First-principles data

1. Sc3SnN (space group Pm-3m, cubic), (310)-oriented surface: DFT (r2SCAN) E_surf 1.44 J/m^2
2. GaGe2Sb (space group I-42d), interstitial Br: a hydrogen-like model (on r2SCAN+rVV10's band mass) (remark: a hydrogen-like estimate) position of the defect's donor level below E_CBM 0.00 eV, min(E_T − E_V, E_C − E_T) for the deepest defect level 0.00 eV
3. CaBi4O9 (space group Cmc21, orthorhombic): DFT (r2SCAN) modulus of rigidity 54 GPa, Young's modulus E 128 GPa
4. HfZr7Mo4O16(PO4)8 (space group P1, triclinic): hybrid DFT (HSE06) theoretical VBM–CBM gap 4.84 eV
5. HfAuGa (space group P-6m2, hexagonal): DFT (r2SCAN) bulk modulus B 146 GPa
6. 15R-ZnS, (10-11)-oriented surface: DFT (r2SCAN) E_surf 0.62 J/m^2
7. Er2ZnGe3 (space group Pnma, orthorhombic): DFT (r2SCAN) minimum site-exchange energy of two unlike atoms 0.46 eV
8. CdMoTeO6 (space group P-421m, tetragonal): r2SCAN+U+rVV10 bulk modulus B 68 GPa